- hexagonal Na6ZnSe3S (P6_3mc): PET-OMat-S (machine-learned potential) elastic Debye temperature θ_D 226.8 K
- hexagonal ordered Hf0.5Ti0.5N (P-6m2): DFT-PBE elastic Debye temperature θ_D 582.4 K
- orthorhombic silver magnesium gallium selenide AgMg2GaSe4 (Pmn2_1): PET-MAD-S 1.6 (machine-learned potential) elastic Debye temperature θ_D 226.6 K
- rhombohedral lead cadmium sulfide Pb3CdS4 (R-3m): DFT-PBE elastic Debye temperature θ_D 201.4 K